Simulation summary

r2SCAN+rVV10 with HSE06 band edges run on indium(II) sulfide (space group R3m, No. 160), fluorine dopant on a sulfur site, site 3a at 0 0 0.29 (remark: further charges may be stable) finished: zero-phonon transition energy for hole capture by the q = -1 defect = 1.11 eV, relaxation energy E_rel (hole capture, initial charge -1) = 0.40 eV, mean phonon energy of the q → q + 1 hole-capture transition with q = -1 = 24 meV, lower-bound Huang-Rhys factor for capture of a hole by the defect with charge -1 = 16.8, classical energy barrier for hole capture by multiphonon emission at charge -1 = 0.32 eV, free-to-bound emission peak (radiative hole capture, initial q = -1) = 0.72 eV
HSE06 run on (001)-oriented orthorhombic lithium titanium oxyphosphate surface, top layer a half layer of O, then Ti, O, P, O, Li2O2, O, P, O, Ti and 4 O, from the bulk band edges finished: ionisation energy = 7.67 eV
r2SCAN+rVV10 run on BaSrPtGa (space group R3m) finished: mean atomic volume = 35.6 Å³ per atom
r2SCAN with HSE06 band edges run on BaZnF4 (space group Cmc21), interstitial F, in the growth that favours it most finished: defect formation enthalpy with the Fermi energy at midgap = -0.50 eV
r2SCAN with HSE06 band edges run on IrV3O9 (space group C2/c, No. 15), carbon dopant on an oxygen site, site 8f at 0.1 0.39 0.91 (remark: further charges may be stable) finished: number of unpaired spins in charge state +2 = 0.00, number of unpaired spins in charge state +1 = 1
PBE0 run on zinc(II) oxide, nitrogen dopant on an oxygen site (remark: the host may rearrange around N_O(+3)) finished: (3+/0) thermodynamic transition level above the valence band edge = 0.86 eV
r2SCAN with HSE06 band edges run on TbErAg2Se4 (space group Cmm2, No. 35), zirconium dopant on an erbium site, in the growth that favours it most (remark: further charges may be stable) finished: defect formation enthalpy with the Fermi energy at midgap = 0.92 eV
HSE06 run on wolframite-type ScTaO4 (space group P2/c), Zr on Sc's site finished: emission linewidth at 300 K for hole capture by the 0 charge state = 0.68 eV
r2SCAN run on scheelite-type strontium molybdate(VI) (space group I41/a, No. 88), (001) facet, top layer 2 O, then SrMo, from the bulk band edges finished: ionisation energy = 7.50 eV
r2SCAN+rVV10 with HSE06 band edges run on berndtite (tin(IV) sulfide) (space group P-3m1, No. 164), sulfur-site vacancy, in the growth that favours it most (remark: further charges may be stable) finished: defect formation enthalpy with the Fermi energy at midgap = 1.29 eV
r2SCAN run on (210)-oriented NiPS surface (space group P213, No. 198), top layer S (out of PS), then Ni, P (out of PS) and PS finished: outward displacement of the outermost S atoms relative to the slab centre = -0.05 Å
r2SCAN+rVV10 run on CsSH (space group I4/m), (101) surface, ending in H over CsS2H finished: outward displacement of the outermost H atoms relative to the slab centre = 0.26 Å